First-principles data

## hexagonal hafnium zirconium niobium nitride (Hf3ZrNb2N6) (P-6m2, no. 187)
rVV10 results
V/N: 11.7 Å3/atom